With r2SCAN+rVV10, we obtain for Pb(SCN)2 (space group C2/c) a minimum optical vibrational frequency of 31 1/cm, a maximum phonon frequency ω_max at Γ (with NAC) of 2108 1/cm, a total bandwidth of hyperbolic dispersion of 159 1/cm and a lowest IR-active phonon frequency of 44 1/cm.
Calculations on Pb3InS3Br (space group P3m1) with r2SCAN+rVV10 yield a formation energy per atom of -0.66 eV/atom.